Simulation summary

When Ba2Mg6Ge3 [P-62m] is calculated with SevenNet-l3i5 (machine-learned potential), the volume per atom is 27.0 Å^3/atom. We ran HSE06 on CuPtNi2Al4 [C2/m] and found that its volume per atom is 12.8 Å^3/atom.